Computed values

We ran r2SCAN on the TaGe(0 0 1) surface [P213] (film thickness 10.2 Å) and found that its density of electronic states g(E) within roughly 0.2 eV on either side of the Fermi level is 0.363 states/eV per atom.
We ran PBEsol on Mg3ZnPt6Si2 [R3m] and found that its mean atomic volume is 16 Å³/atom.
When the YPd6Zn5(0 1 0) surface [Cmmm] (film thickness 6.2 Å) is calculated with SOGGA (remark: doubtful: it includes the strain energy of another functional's geometry), the γ_surf is 1.7 J m-2.
When Cu2InAlS2Se2 [P1] is calculated with r2SCAN, the lattice parameter a is 5.549 Å, the lattice constant b is 5.552 Å and the cell parameter along the c axis is 6.768 Å.
When the (10-10) surface of MgRh2 [P63/mmc] (8.8 Å film) is calculated with r2SCAN, the density of electronic states g(E) within roughly 0.2 eV on either side of the Fermi level is 0.790 states/eV per atom.
We ran HSE06+BSE on Mg2HfTi3O10 [Cm] and found that its electron–hole binding energy of the lowest direct excitonic state is 0.763 eV, its EX (lowest bright state) is 4.035 eV and its BSE refractive index at 589 nm is 2.218.
When a neutral Ta vacancy (next to 8 Ta) in Ti2Ta5Nb [I4/mmm] (32-atom cell) is calculated with r²SCAN+SOC, the density of electronic states g(E) within roughly 0.4 eV on either side of the Fermi level is 1.354 states/eV per atom.
When the TiV2Ru(1 1 0) surface [F-43m] (film thickness 4.2 Å) is calculated with LDA, the density of electronic states g(E) within roughly 0.2 eV on either side of the Fermi level is 1.312 states/eV per atom.
We ran PBEsol on CaNi4Sn6 [I-42m] and found that its c33 is 158.8 GPa, its c44 is 32.15 GPa, its polycrystalline Poisson's ratio ν (Hill average) is 0.366, its polycrystalline P-wave velocity is 4.084 km s⁻¹, its polycrystalline shear wave velocity is 1.879 km s⁻¹ and its Debye temperature (elastic) is 235.8 K.
When the MgRuO4(0 0 1) surface [P21/c] (film thickness 10.0 Å) is calculated with LDA (remark: doubtful: it includes the strain energy of another functional's geometry), the γ_surf is 1.4 J m-2.
We ran r²SCAN+SOC on RhZnSn [F-43m] and found that its density of electronic states g(E) within roughly 0.4 eV on either side of the Fermi level is 0.442 states/eV per atom.
We ran PET-OMat-S (machine-learned potential) on Ta4CrRh [P2/m] and found that its mean atomic volume is 16 Å³/atom.
When the point defect Bi_{Sn} (5-fold site) in SrRh2Sn2 [Cmme] (site fraction 1/12) is calculated with r2SCAN, the density of electronic states g(E) within roughly 0.4 eV on either side of the Fermi level is 0.575 states/eV per atom.
We ran PBEsol on Ba2TeH2 [I4/mmm] and found that its isotropic shear modulus μ (Hill approximation) is 18.08 GPa, its aggregate Young's modulus Y (VRH) is 45.97 GPa, its c11 is 72.97 GPa, its c12 is 15.86 GPa and its c13 is 22.59 GPa.
We ran rVV10 on the neutral point defect V_{Mo} (site 3 of 3) in TiMo3S6Se2 [Pm] (24-atom simulation cell) (remark: doubtful: the cell, or its vacuum, may be too small for this result) and found that its density of electronic states g(E) within roughly 0.4 eV on either side of the Fermi level is 0.535 states/eV per atom.
When the Ta8Nb3(1 1 0) surface [C2/m] (film thickness 13.3 Å) is calculated with r2SCAN, the γ_surf is 2.7 J m-2.
When Ni substituting for Rh in MoIr2Rh [Cmcm] (1 in 8) is calculated with PBEsol, the substitution energy E_sub is 0.5 eV.
We ran LAK on Y5S6 [C2/m] (remark: doubtful: it includes the strain energy of another functional's geometry) and found that its ΔEf is -2.3 eV/atom.
We ran PBEsol+U+SOC on TmHg [Pm-3m] and found that its density of electronic states g(E) within roughly 0.2 eV on either side of the Fermi level is 0.611 states/eV per atom, its maximum spin magnetic moment on a single atom is 0.595 Bohr magnetons and its highest atom-resolved orbital moment mL in absolute value is 1.099 Bohr magnetons.
When the NbMoPt4(1 1 0) surface [Pmmm] (film thickness 9.1 Å) is calculated with r2SCAN, the density of electronic states g(E) within roughly 0.2 eV on either side of the Fermi level is 0.768 states/eV per atom.
When the neutral point defect V_{Ti} in Sr2TiTaO6 [Fm-3m] (40-atom simulation cell) is calculated with r²SCAN+SOC, the density of electronic states g(E) within roughly 0.4 eV on either side of the Fermi level is 0.000 states/eV per atom.
When the MgNi(10-10) surface [P63/mmc] (film thickness 8.6 Å) is calculated with r2SCAN, the γ_surf is 1.5 J m-2.
We ran r2SCAN on AgBF4 [Cmcm] and found that its lattice parameter a is 6.968 Å, its lattice constant b is 6.373 Å and its cell parameter along the c axis is 7.166 Å.
When the Ag2PdSn(11-20) surface [P-6m2] (film thickness 6.0 Å) is calculated with r²SCAN+SOC (remark: doubtful), the density of electronic states g(E) within roughly 0.2 eV on either side of the Fermi level is 0.451 states/eV per atom.
When the (11-20) surface of Sc2TeSe [P-6m2] (5.8 Å film) is calculated with r2SCAN, the average nearest-neighbor distance ⟨dNN⟩ is 2.716 Å, the z_max − z_min of the slab's atomic positions is 4.472 Å and the minimum interatomic distance is 2.640 Å.
When CrFe4Rh [F-43m] is calculated with r2SCAN, the density of electronic states g(E) within roughly 0.4 eV on either side of the Fermi level is 0.935 states/eV per atom, the electron spin polarization in an energy window around EF is 40.84 % and the maximum spin magnetic moment on a single atom is 3.208 Bohr magnetons.
We ran HSE06 on a (100) surface slab of YbCuSb2 (thickness: approx. 13 Å) and found that its E_vac − EF is 4.2 eV.
When Na5MoNO4 [Cmcm] is calculated with PBEsol, the computed largest Eg near the Fermi energy is 2.594 eV and the computed HOMO-LUMO energy gap ΔEHL is 2.594 eV.
We ran PBEsol on a (11-20) surface slab of Rb2K2BeAs2 (thickness ≈ 8 Å, indices referred to the ordered cell) and found that its electron affinity (EA) is 2.5 eV.
We ran r²SCAN+rVV10 on the wurtzite LiBr(10-10) surface (film thickness 7.2 Å) (remark: doubtful: it includes the strain energy of another functional's geometry) and found that its γ_surf is 0.3 J m-2.
We ran PET-OMat-S (machine-learned potential) on Nb4VMo3Cr16 [P-43m] and found that its bulk modulus B is 214 GPa.
When the neutral point defect V_{Ca} (next to 10 Al and 3 Pd) in Ca2PdCuAl4 [Amm2] (32-atom supercell, elemental reference states) is calculated with SevenNet-0 (machine-learned potential), the formation energy E_f is 2.0 eV.